Q: What does PBEsol give for orthorhombic CaGa (Cmcm)?
A: The transverse acoustic velocity vT in polycrystalline form is 2.740 km/s and the ΘD (elastic) is 309.7 K.

Q: What does PBEsol give for tetragonal HfTiNi2Sn2 (P-4m2)?
A: The transverse acoustic velocity vT in polycrystalline form is 2.929 km/s and the ΘD (elastic) is 372.6 K.